MoCrCs3F9 (R3m) by PBE -> net magnetic moment μ 0.00 μ_B/atom
GdPdSb (P63mc) by r2SCAN -> net magnetic moment μ 0.00 μ_B/atom
SrMnCl4 (I41/a) by r²SCAN+U -> net magnetic moment μ 0.00 μ_B/atom
Fe2CuLiS4 (Pmn2_1) by r2SCAN -> net magnetic moment μ 0.00 μ_B/atom